crystal; case; theory; shortest bond distance around Si at the energetically preferred domain-wall site [Å]; Si Bader charge at the energetically favoured wall site [e]; d_min(Si) in the preferred domain [Å]; QTAIM (Bader) net charge of Si in its favored domain [e]
Si in place of Hf at the 180° domain wall on (010) in polar orthorhombic (Pca21) Hf0.5Zr0.5O2; with the tetragonal pattern reversed and the polar layers in register, which is locally Pbca, cations ordered in planes that alternate along c, at +1% biaxial strain across the polar axis, charge 0, defect at (0, 0, 0) of the non-polar parent's cell, one defect per 53 Å² of wall; r²SCAN+rVV10; 1.67; 3.30; 1.67; 3.30